Q: What does rev-vdW-DF2 give for an ordered monolayer of the aminosilane C22H49NSi (O-H* + R-SiMe2(NMe2) → O-SiMe2R* + HNMe2, R = octadecyl) on hydroxylated rutile SnO2(110), with 4.7 terminal OH and 4.7 bridging OH per nm² (3.11 molecules/nm², 2 per cell) (remark: not checked against measurements; sensitive to the slab's thickness)?
A: The grafting energy per molecule from the vapour onto the ungrafted surface (favourable when negative) is -1.62 eV and the reaction energy per unit area relative to the uncoated surface and gas-phase molecules (negative = favorable) is -5.0 eV/nm².

Q: What does BEEF-vdW on rev-vdW-DF2 geometries give for an ordered monolayer of the carboxylic acid C11H5F17O2 (R-COOH → RCOO* + ½ H2, R = 1H,1H,2H,2H-perfluorodecyl) on pristine (111) facet of Rh (2.3 molecules/nm², 1 per cell) (remark: not checked against measurements)?
A: The grafting energy per molecule from the vapour onto the ungrafted surface (favourable when negative) is -1.24 eV and the work function Φ of the uncoated substrate is 5.36 eV.